| Crystal | System | Method | Remark | Result |
|---|---|---|---|---|
| surface obtained by adding 4.8 H atoms per nm² to bare Mo(110) | recoil ejection of MoH from the surface, MoH with its shared ligands kicked outward normal to the surface, its Mo bonded to 10 surface Mo and 1 surface H atoms, its H atoms making 2 bonds to surface Mo, Mo 1.10 Å under the uppermost atom, 0.84 nm², 0 K, one run at 7.958 eV recoil, fragment being the kicked atoms carrying any ligands that held on, minus any that split away | r2SCAN molecular dynamics | - | fragment rise at 13.99 fs 0.54 angstrom; fragment rise at 27.19 fs 1.00 angstrom; fragment rise at 44.79 fs 1.56 angstrom; fragment rise at 62.39 fs 2.04 angstrom; fragment rise at 84.39 fs 2.53 angstrom; fragment rise at 110.79 fs 3.00 angstrom |
| Si0.5Ge0.5(100) with each dimer bearing OH at its Si end and H at its Ge end, on alternating sides from dimer to dimer along the row | those unreacted O-H bonds that were held in place (2 per cell) around the step O-H* + Hf(NMe2)4 → O-Hf(NMe2)3* + HNMe2, 1.2 nm² supercell | finite-field PBEsol | not checked against measurements; one random arrangement of the alloy; the product may have lower forms; each bond is taken as a local mode | total IR intensity of their stretching modes after the reaction step (electric field normal to the surface) 12 km/mol |
| cubic BN | nitrogen on the boron site, charge -1, spin 1/2, about Cs symmetry, nucleus: B with 4 N at 1.48 to 1.58 Å, 1.48 Å from the atom with the most spin, mean of 2 alike | DD-PBE0 on HSE06 geometries | - | ¹¹B isotropic HFCC -13.3 MHz; dipolar hyperfine coupling T of ¹¹B (A∥ = a_iso + 2T) 2.11 MHz; ¹¹B quadrupolar coupling constant CQ -0.80 MHz; site spin magnetisation (Voronoi-cell integration) 0.002 electrons |
| InGaZnO4 in non-crystalline form | one Kr atom, most favorable site in one cell, center to nearest glass atom 1.2 Å before insertion, shortest contact after insertion 2.70 Å for Kr–O | r2SCAN+rVV10 | not checked against measurements; a learned potential made the glass; bonds of the glass change | E_sol (vs. free gas, < 0 if bound) 1.84 eV; zero-point energy correction to the solution energy 0.02 eV |
| C_i near the a-HfO2/a-InGaZn4O7 interface | 1.7 Å into amorphous InGaZn4O7 from interface 2, bonded to 3 O at charge +4 and to 2 O + 1 Zn at charge +2 | HISS | one site in one model; shallow levels aren't counted | charge state stable throughout the band gap of amorphous InGaZn4O7 4 e |
| Be on Ta's site in amorphous Ta50C25N25 | mean over sites | r2SCAN meta-GGA | not checked against measurements; a learned potential made the glass; only 2 sites gave a value; sites were chosen for an easy hop of the host's atom | vacancy exchange barrier with a neighboring Ta vacancy 0.44 eV |
| Si diffusion in Ru (bulk) | - | RPBE | the same calculation in r2SCAN missed its lab check | E(substitutional Si) − E(most stable Si state there) 0.00 eV; relative energy of the substitutional Si–vacancy pair on Ru sites, referenced to the most stable Si state there 2.38 eV |
| TiN(111) with NH adsorbed at 100% of the lattice positions that the next N atoms would occupy | N atom (in F2HN, which has no bond to the surface; bonded to H and 2 F; donating an H bond to N) of reacted NF3 (split into F2HN (with H from the slab, with no bond to the surface) and F (on Ti)), θ = 1.08 nm⁻² | PBEsol ΔSCF on r2SCAN+rVV10 geometries | its lab check passed, but had no case like this; an idealized termination; other products may be lower; a charge-transfer final state, so the main line may lie higher | binding energy of the N 1s photoemission line (zero at the Fermi level, calibrated using one measured line) 402.29 eV; XPS chemical shift of N 1s from the substrate component 4.85 eV |
| the gas-phase abstraction Rh(MeCp)(chd) + Cl → Rh(cyclo[C(CH2)CHCHCHCH])(chd) + HCl | chd: 1,3-cyclohexadiene | transition-state theory with Eckart tunneling on PBE0-D3(BJ)//ωB97X-D3(BJ) | not checked against measurements; in ωB97M-V at 300 °C it's limited by collisions, so only an upper bound; a lower saddle may exist; overstated, as the saddle lies below the reactants; the pair may be trapped as a complex | base-10 logarithm of the limiting high-pressure rate constant k∞ in cm³ molecule⁻¹ s⁻¹ at 100 °C -9.4; base-10 logarithm of the limiting high-pressure rate constant k∞ in cm³ molecule⁻¹ s⁻¹ at 200 °C -9.4; base-10 logarithm of the limiting high-pressure rate constant k∞ in cm³ molecule⁻¹ s⁻¹ at 300 °C -9.3; base-10 logarithm of the limiting high-pressure rate constant k∞ in cm³ molecule⁻¹ s⁻¹ at 400 °C -9.3 |
| amorphous InZnO_x (In/Zn = 5/1) | In atom (neighbours O at 2.02, 2.07, 2.09 and 2.13 Å; nearest metal In at 3.20 Å; 3.0 Å from the defect) at interstitial H (charge +1; as a hydroxyl; nearest metals Zn at 2.4 Å, In at 2.7 Å, In at 2.8 Å, In at 3.0 Å and In at 3.5 Å) | r2SCAN meta-GGA | such values missed their lab check, which had only other elements; a learned potential made the glass | ¹¹⁵In quadrupolar coupling constant C_Q 221 MHz; quadrupolar asymmetry parameter ηQ 0.78 |
| monoclinic HfO2 | niobium at the hafnium position adjacent to silicon at the hafnium position, q = 0, S = 1/2, approximately C1 symmetry | DD-PBE0 on HSE06 geometries | - | combined contribution of all hafnium atoms to the net spin magnetisation 0.04 electrons; combined contribution of all niobium atoms to the net spin magnetisation 0.76 electrons; combined contribution of all oxygen atoms to the net spin magnetisation 0.19 electrons; combined contribution of all silicon atoms to the net spin magnetisation 0.00 electrons |
| Si-I | substitutional gallium adjacent to substitutional sulfur, charge 0, spin 1/2, about C3v symmetry, nucleus: Si with 4 Si at 2.35 to 2.36 Å, 3.86 Å from the atom with the most spin, mean of 3 alike | PBEsol on HSE06 geometries | probably depends on the cell's size | site spin magnetisation (Voronoi-cell integration) 0.008 electrons |
| reaction SiH3Cl* → SiH3* + Cl* on Si-terminated IrSi(011) (axes b < a < c) precovered with 7.6 Si per nm² | 1.57 nm² surface supercell | rev-vdW-DF2 | not checked against measurements; the surface itself rearranges | reaction energy with each species adsorbed separately -0.91 eV |
| bare Pd(111) slab | C atom (in C6H5CoO; bonded to H, 2 C and Co; one of 5 alike) of the adsorbed product of the step CoCp(CO)2 → Co(C5H5)(CO)* + CO*, θ = 0.95 nm⁻² | RPBE ΔSCF on r2SCAN+rVV10 geometries | not checked against measurements; may be in another magnetic state; the product may have lower forms | core-level C 1s binding-energy shift (relative to C bonded to H, 2 C and Co in gaseous CoCp(CO)2, after adding the adsorbate-free surface's work function) -1.67 eV |
| AlH2(CH3) on the Al/Cu-terminated η2-CuAl(001) surface, with a the longest and b the shortest cell axis | - | r2SCAN+rVV10//rev-vdW-DF2 | the same calculation in rev-vdW-DF2 missed its lab check | adsorption energy E_ads (negative = bound) -2.47 eV; formation energy with Al(s), CH4(g) and H2(g) as reference states -0.72 eV |
| H interstitial defect near the Al2O3–In0.5Ga0.5As(110) interface | 0.3 Å into the amorphous Al2O3 from interface 2, the lower (110) face of In0.5Ga0.5As against Al2O3, bonded to 1 As at charge +1, bonded to 1 As at charge -1 | TASK | one site in one model; shallow levels aren't counted | thermodynamically stable charge state for EF at the In0.5Ga0.5As valence band maximum 1 e; thermodynamically stable charge state at EF = E_CBM in In0.5Ga0.5As 0.00 e |
| zinc-blende ZnTe | nickel at the zinc position, net magnetization 2 μB (q = 0), 1 μB (q = -1) | DD-r2SCAN | such barriers missed their lab check, and real ones can be far lower | Marcus electron-capture barrier, q = 0 1.72 eV; hole capture barrier from Marcus theory (initial charge state -1) 1.80 eV |
| a-Si2N2O with 1.7 NH2/nm², 3.4 OH/nm² and 3.4 NH/nm² | O atom (bonded to N of the surface; accepting an H bond from O) of reacted O3 (split into O2 (on Si) and H2NO (with NH2 from the slab, with no bond to the surface)), θ = 0.85 nm⁻² | PBEsol ΔSCF on r2SCAN+rVV10 geometries | its lab check passed, but had no case like this; one small patch, and a learned potential made the glass; the surface is metastable, as it has a lower form; other products may be lower; less sure, as electrons probably drifted into a level that the hole pulls down | binding energy Eb of the oxygen 1s level with respect to the vacuum level of the surface without adsorbates (calibrated to one measured line) 538.39 eV; XPS chemical shift of O 1s from the substrate component 2.05 eV |
| gaseous BMe(NH3) | name: ammine(methyl)boron | binary-encounter-Bethe (BEB) theory on G0W0 levels//ωB97X-D3(BJ) | not checked against measurements | total cross section for ionization by electron impact at 50 eV 9.81 Å²; total cross section for ionization by electron impact at 70 eV 9.95 Å²; total cross section for ionization by electron impact at 100 eV 9.37 Å²; total cross section for ionization by electron impact at 200 eV 7.14 Å²; total cross section for ionization by electron impact at 500 eV 4.08 Å²; total cross section for ionization by electron impact at 1000 eV 2.44 Å² |
| the sublimation 1/2 Zr2(C6H15NSi)2(NMe2)4(s) → ZrC10H27N3Si(g) (C6H15NSi has SMILES CC[Si]([N-2])(CC)CC) | molecular crystal, space group P21/c, 2 formula units per primitive cell, hypothetical packing copied from the Ti analogue | rev-vdW-DF2 | this method missed its lab check on differences between like compounds | ΔZPE of sublimation -2.2 kJ mol⁻¹ |
| gas-phase proton-transfer reaction IrClF5 + HCl → IrCl2F4 + HF | - | PBE0-D3(BJ)//ωB97X-D3(BJ) | the same calculation in ωB97M-V missed its lab check on transition metals' reaction enthalpies; strong spin-orbit coupling is left out | molar reaction enthalpy ΔrH at T = 298 K -39.2 kJ mol⁻¹ |
| (110) face of germanium with one hydrogen atom bonded to each outermost atom | recoil ejection of H from the surface, H knocked outward at 0° to the surface normal, no atom higher, 1 H-Ge bond to the substrate, 1.36 nm² supercell at 0 K | PBEsol on r2SCAN geometries | the same calculation in r2SCAN missed its lab check on differences between elements' cohesive energies | unrelaxed binding energy of H (cost of removal as a neutral atom, all atoms fixed) 3.14 eV |
| bare SnO2(110) in the rutile structure | ordered monolayer of the phosphonic acid C4H11O3P (R-PO(OH)2 → RPO3H* + H*, R = butyl, H* on a surface anion), 3.11 molecules/nm², 2 per cell | rev-vdW-DF2 | this kind of calculation missed its lab check; sensitive to the slab's thickness; such changes were mostly too negative; a proton has passed between the heads, so the equation gives their average form | WF shift vs. uncoated substrate (flat-band vacuum-level step) -1.59 eV |
| H-doped perovskite SrZrO3 (2 interstitial H, 1 Sr-site vacancy in 8 formula units) | most favorable arrangement found, cell and ions relaxed, space group Pm, pseudo-cubic axes with a ≤ b ≤ c, monodomain fixed-strain response at 0 K | r2SCAN+rVV10 with PBEsol's Born charges and ε∞ | this method missed its lab check; the cell is polar, so this may be a frozen ferroelectric's response | mean static dielectric constant ε0 31.6; static dielectric constant ε0 in the a direction 32.9; static permittivity εb 32.5; static dielectric constant along c 29.6 |